First-principles data

optB88-vdW//rev-vdW-DF2 run on NbI3(ads) → NbI2(ads) + I(ads) on Si-terminated NbSi2(10-12) (remark: this method puts whole depositions too far uphill; the surface itself rearranges) finished: ΔE_rxn (species adsorbed separately) = -0.19 eV
optB88-vdW//rev-vdW-DF2 run on surface-bound H2 on silicon-terminated Mo5Si3(110) (remark: the same calculation in rev-vdW-DF2 missed its lab check on binding energies) finished: Gibbs adsorption energy within the harmonic approximation at 200 °C and 10 Pa = 0.61 eV, Gibbs adsorption energy within the harmonic approximation at 300 °C and 10 Pa = 0.74 eV, Gibbs adsorption energy within the harmonic approximation at 400 °C and 10 Pa = 0.87 eV